compound & space group & theory & remark & formation energy [eV/atom] & experimental value \\
\hline
Cs6OTeS & P3m1 & optPBE-vdW & - & -1.2 & - \\
SrSnSe$_2$ & R$\bar{3}$m & RPA@r²SCAN & doubtful: it includes the strain energy of another functional's geometry & -1.3 & - \\
Sn2InN & R-3m & rev-vdW-DF2 & - & 0.2 & - \\
TaCoIrAl & Pmmm & DFT (PBEsol) & - & -0.4 & - \\
ZrVW2N2 & Amm2 & optPBE-vdW & - & -0.6 & - \\
MgMn$_2$P$_2$ & P$\bar{3}$m1 & DFT-LDA & - & -0.4 & - \\
SnSiGe2 & Pm & HSE06 hybrid DFT & - & 0.1 & - \\
CaZnO$_2$ & Cmcm & optB88-vdW & - & -2.5 & - \\
TiCuGe & P$\bar{6}$2m & LAK & doubtful: it includes the strain energy of another functional's geometry & -0.4 & - \\
Ni$_3$Cu & P4/mmm & HSE06 hybrid DFT & - & 0.0 & - \\
K$_4$ZnSb$_2$ & R$\bar{3}$m & DFT (PBEsol) & - & -0.4 & - \\
LiAgCaPbBr$_6$ & R3 & MACE-MPA-0 (machine-learned potential) & - & -1.4 & - \\
BeAg2GeSe4 & I-42m & r²SCAN+rVV10 & - & -0.3 & - \\
Cu$_3$Zn & P$\bar{6}$m2 & optB88-vdW & - & -0.1 & Cu3Zn (phase not stated): formation enthalpy -30.1 kJ/mol (298 K) \\
PbSiO$_4$ & I$\bar{4}$ & MACE-MPA-0 (machine-learned potential) & - & -1.8 & - \\
NaFeSe$_2$ & I$\bar{4}$m2 & MACE-MPA-0 (machine-learned potential) & not the ground state & -0.4 & - \\
Lu$_2$S$_2$Se & Immm & r2SCAN meta-GGA & - & -2.3 & - \\
AlGa$_2$NO$_7$ & Cm & optB88-vdW & doubtful: it includes the strain energy of another functional's geometry & -1.7 & - \\
Sc4AsSe3 & Cmmm & DFT-LDA & - & -1.7 & - \\
VPt$_5$ & Cmmm & BEEF-vdW & - & -0.3 & - \\
ZrAsSe & Immm & DFT (PBEsol) & - & -1.2 & - \\
Mg2SnHg3Se3Te3 & Cm & HSE06 hybrid DFT & - & -0.6 & - \\
Fr2K2Br3Cl & Pm & DFT (PBEsol) & - & -1.8 & - \\
Al$_4$AuCu & I422 & DFT-LDA & doubtful: it includes the strain energy of another functional's geometry & -0.2 & - \\
ordered SrMgAuSi$_{1.5}$Ge$_{0.5}$ & C2 & PET-OMat-S (machine-learned potential) & - & -0.5 & - \\
ordered ZrS$_{0.5}$SeTe$_{0.5}$ & P3m1 & HSE06 hybrid DFT & doubtful: it includes the strain energy of another functional's geometry & -1.5 & - \\
Zr$_2$V$_3$Cr & R$\bar{3}$m & DFT-LDA & doubtful: it includes the strain energy of another functional's geometry & 0.0 & - \\
ordered AlAs$_{0.75}$Sb$_{0.25}$ & P$\bar{4}$m2 & DFT-LDA & doubtful: it includes the strain energy of another functional's geometry & -0.4 & - \\
Zr7In & Fm-3m & DFT (PBEsol) & - & -0.1 & - \\
Zn8S3Se5 & R3m & HSE06 hybrid DFT & - & -0.9 & - \\
Mg$_3$PBrI$_2$ & Pm & r²SCAN+SOC & - & -1.2 & - \\
Nb$_4$B$_2$SnO & P$\bar{6}$m2 & SOGGA & - & -0.9 & - \\